DFT results

rev-vdW-DF2 predicts that CH3CH2O adsorbed on Mo(110) precovered with 2.9 (CH3)3CN per nm² (1.75 nm² cell) (remark: this method missed its lab check on clean surfaces) has a formation energy referenced to gas-phase CH4, H2O and H2 of 0.29 eV.